DFT results

Calculations on trigonal MgCl2(0001) on a 6H SiC(0001)B substrate with r²SCAN+rVV10 with HSE06 band edges yield a band offset VBM(MgCl2) − VBM(SiC) of -4.08 eV and a band offset CBM(MgCl2) − CBM(SiC) of 0.00942 eV. Calculations on cubic VFeSb(110) on a cubic BaSnO3(110) substrate with r²SCAN+rVV10 with HSE06 band edges yield a band offset VBM(VFeSb) − VBM(BaSnO3) of 2.54 eV and a band offset CBM(VFeSb) − CBM(BaSnO3) of 1.40 eV. With r²SCAN+rVV10 with HSE06 band edges, we obtain for cubic antiperovskite Na3OCl(110) on a tetragonal CuInSe2(101) substrate a band offset VBM(Na3OCl) − VBM(CuInSe2) of -0.830 eV and a band offset CBM(Na3OCl) − CBM(CuInSe2) of 2.09 eV. With r²SCAN+rVV10 with HSE06 band edges, we obtain for trigonal GeO2(10-11) on a NaCl-type TmN(100) substrate (remark: 4f levels left out) a band offset VBM(GeO2) − VBM(TmN) of -3.55 eV and a band offset CBM(GeO2) − CBM(TmN) of 0.945 eV. With r²SCAN+rVV10 with HSE06 band edges, we obtain for cubic ZnTe(110) on a defect chalcopyrite ZnIn2Te4(100) substrate a band offset VBM(ZnTe) − VBM(ZnIn2Te4) of 0.655 eV and a band offset CBM(ZnTe) − CBM(ZnIn2Te4) of 1.24 eV. With r²SCAN+rVV10 with HSE06 band edges, we obtain for B3 BeTe(110) on a tetragonal CuGaS2(101) substrate a band offset VBM(BeTe) − VBM(CuGaS2) of 0.372 eV and a band offset CBM(BeTe) − CBM(CuGaS2) of 0.572 eV. Calculations on tetragonal MgF2(100) on a cubic CaTe(100) substrate with r²SCAN+rVV10 with HSE06 band edges yield a band offset VBM(MgF2) − VBM(CaTe) of -6.52 eV and a band offset CBM(MgF2) − CBM(CaTe) of 1.09 eV. Calculations on hexagonal InN(11-20) on a cubic SrTiO3(110) substrate, lattice match 2 with r²SCAN+rVV10 with HSE06 band edges yield a band offset VBM(InN) − VBM(SrTiO3) of 1.51 eV and a band offset CBM(InN) − CBM(SrTiO3) of -1.14 eV.